Within r2SCAN meta-GGA, WIr2Ga in P4/mmm (constrained to the TaIr2Ga lattice) is found to have a resistivity times mean free path, ρλ (in the basal plane) of 13.71 10⁻¹⁶ Ω m² and a resistivity times mean free path, ρλ (along c) of 14.50 10⁻¹⁶ Ω m². Within mBEEF, Cs2Mg2PAs in P4mm is found to have a hole mass (harmonic mean over directions) of 0.886 m_e. Pb3ZnSe4 in P4/mmm was studied in PET-OMat-S (machine-learned potential), where its energy of formation equals -0.5 eV/atom. Within r2SCAN meta-GGA, Hf2TaNbC4 in Cmmm is found to have a volume of 12 Å³/atom. Within r2SCAN+D3(BJ), VN2S6 in R3 ((0001) in-plane biaxial strain of +0.75%) is found to have a lowest optical phonon at the zone centre (negative if imaginary) of 122.3 cm⁻¹. BeZnSnPbP4 in I-4 was studied in PET-OMat-S (machine-learned potential), where its bulk modulus equals 65 GPa. Within HSE06 hybrid DFT, Zr2As in P4/nmm is found to have a density of states within about 0.2 eV of the Fermi level of 0.477 states/eV per atom. In5GaP4As2 in P1 was studied in r2SCAN+D3(BJ)-ATM (remark: doubtful: it includes the strain energy of another functional's geometry), where its energy of mixing from Ga3P2As and In3P2As in the C222 structure equals 10.31 meV/atom. Li2LuO6I in R-3 (under 8 GPa pressure) was studied in DFT (PBEsol), where its static permittivity equals 13. RbNa2SbO4 in I-42m was studied in HSE06 hybrid DFT, where its calculated smallest direct gap equals 4.511 eV. TaNb3TiN5 in P3m1 was studied in TM, where its energy of formation equals -1.3 eV/atom. Within HSE06 hybrid DFT, Cd2Mg3ZnS6 in Cm is found to have a volume of 23 Å³/atom. Within r2SCAN meta-GGA, wurtzite MgO in P63mc is found to have a highest zone-centre vibration of the computed cell of 546.6 cm⁻¹. Ga2Al2Te5S in Cm was studied in rVV10, where its volume equals 29 Å³/atom. pyrophyllite dehydroxylate (Al2Si4O11) (under uniaxial strain of -1.5% in the [010] direction) was studied in rVV10 (remark: without LO-TO splitting), where its top optical phonon equals 1084 cm-1. VS2 in R-3m was studied in PBEsol+DMFT, where its calculated band gap equals 0.0 eV. Within PBEsol on HSE06 bands + SOC, TaN in I41md ((001) in-plane biaxial strain of +2.4%) is found to have a hole mobility at 300 K (mean over directions) of 3307 cm²/(V s), a hole mobility at 300 K (in the strained plane, on average) of 4023 cm²/(V s) and a hole mobility at 300 K (normal to the strained plane) of 1875 cm²/(V s). BaAl2O4 in Ama2 ((001) in-plane biaxial strain of -1%) was studied in DFT (PBEsol) (remark: without LO-TO splitting), where its top optical phonon equals 932 cm-1. Bi4Sb2S3 in P-3m1 was studied in rVV10, where its energy of formation equals -0.2 eV/atom. Cs2SrCaCl6 in Fm-3m was studied in PET-MAD-S 1.6 (machine-learned potential), where its energy of formation equals -2.6 eV/atom. Within PET-OMAD-S (machine-learned potential), CuAuSn in I4/mmm ((001) in-plane biaxial strain of +1%) (remark: without LO-TO splitting) is found to have a top optical phonon of 179 cm-1. Sr6PbO8 in Fm-3m was studied in r2SCAN meta-GGA, where its lowest optical phonon at the zone centre (negative if imaginary) equals 73.80 cm⁻¹, its mean electronic relative permittivity equals 3.555, its long-wavelength refractive index (mean over directions) equals 1.885 and its birefringence (extraordinary less ordinary index) equals 0.000. Within DFT (PBEsol), MnRu2Al in R-3m is found to have a density of 9.183 g/cm³, a mean distance to the nearest neighbour of 2.550 Å, a lattice constant a of 4.176 Å, a lattice constant c of 10.20 Å and a mean distance from the Al site to its 8 nearest neighbours of 2.555 Å. CoPt3O6 in Cmmm (under 8 GPa pressure) was studied in DFT (PBEsol) (remark: not the ground state), where its net moment equals 0.3 μB/atom.